Simulation summary

According to r²SCAN, TiRuSi (100) (Pnma, orthorhombic) has a surface energy of 2.45 J/m².